Simulation summary

GeZnSn₂O₆ (space group #146) / DFT (PBEsol) / electron effective mass m* 0.46 m₀
BSbO₄ (space group #152) / DFT (PBE) / electron effective mass m* 0.49 m₀
tantalum oxide (Ta₂O₅) (space group #65), ε_biax = +1% in the (100) plane, all other strains zero / r2SCAN+rVV10 (remark: doubtful) / electron effective mass m* 0.43 m₀
LaScO3 (space group P3m1) / PW91 / electron effective mass m* 1.06 m₀
Se (space group P3121), +0.5% uniaxial strain along [0001] / PBE+D3(BJ) / electron effective mass m* 0.09 m₀
Ga3AlO6 (space group Cm) / GLLB-SC / electron effective mass m* 0.32 m₀
alpha-Ge₃N₄, ε_biax = +1% in the (0001) plane / DFT (PBEsol) / electron effective mass m* 0.25 m₀
ordered In₀.₈Ga₀.₂P (space group #44) / DFT (PBE) / electron effective mass m* 0.04 m₀
Pb3ZrHf2O9 (space group P4/mmm) / DFT (LDA) (remark: doubtful) / electron effective mass m* 0.26 m₀
Zn₂Te₃O₈ (space group #15) / DFT (PBEsol) (remark: doubtful) / electron effective mass m* 1.10 m₀
ordered Ga₀.₅Al₀.₅N (space group #156), ε_biax = +2% in the (0001) plane / DFT (PBEsol) / electron effective mass m* 0.22 m₀
Cs₂GeSe₃ (space group #12) / DFT (r2SCAN) / electron effective mass m* 1.45 m₀
RbNaH₂O₂ (space group #6) / mBJ / electron effective mass m* 0.66 m₀
ZrSiO₄ (space group #88), in the ZrGeO₄ lattice / DFT (LDA) / electron effective mass m* 3.92 m₀
magnesium zirconium oxide (MgZrO₃) (space group #63) / DFT (PBEsol) / electron effective mass m* 0.41 m₀
hafnium oxide (HfO₂) (space group #29), +1% strain applied along the [100] axis / DFT (PBEsol) / electron effective mass m* 1.64 m₀
strontium hafnium titanium oxide (Sr₂HfTiO₆) (space group #38), ε_biax = -2.4% in the (001) plane, all other strains zero / DFT (PBEsol) (remark: doubtful) / electron effective mass m* 1.46 m₀
NaSbF₆ (space group #225) / DFT (LDA) / electron effective mass m* 0.79 m₀
Li₂SbPO₆ (space group #148) / vdW-DF-C09 / electron effective mass m* 0.65 m₀
CdHgZn2S4 (space group P3m1) / DFT (PBE) / electron effective mass m* 0.10 m₀
lead zirconium titanium oxide (Pb₂ZrTiO₆) (space group #123), under 9 GPa pressure / r2SCAN+rVV10 (remark: doubtful) / electron effective mass m* 0.77 m₀
magnesium mercury zinc telluride (MgHgZnTe₃) (space group #21) / DFT (PBE) / electron effective mass m* 0.08 m₀
indium iron oxide (InFeO₃) (space group #155) / DFT (PBE) / electron effective mass m* 1.58 m₀
NaSr₂AsCl₂ (space group #187) / DFT (PBE) (remark: doubtful: the gap is so narrow that the bands may be inverted) / electron effective mass m* 0.18 m₀
ordered ZnS₀.₈Se₀.₂ (space group #160) / PBE+D3 / electron effective mass m* 0.15 m₀
TaSbO₅ (space group #107) / LDA+U / electron effective mass m* 0.85 m₀
manganese zinc sulfide (MnZnS₂) (space group #8) / DFT (PBE) (remark: doubtful) / electron effective mass m* 1.32 m₀
silver chromium oxide (Ag₂CrO₄) (space group #63) / DFT (PBEsol) / electron effective mass m* 1.37 m₀
Na3AgH4O4 (space group Cm) / DFT (PBE) / electron effective mass m* 0.42 m₀
Cd₂BVO₆ (space group #146) / DFT (r2SCAN) / electron effective mass m* 1.23 m₀
sodium yttrium iron oxide (NaY₂FeO₆) (space group #148) / DFT (r2SCAN) / electron effective mass m* 1.91 m₀
In2S3 (space group Cc) / DFT (PBEsol) / electron effective mass m* 0.19 m₀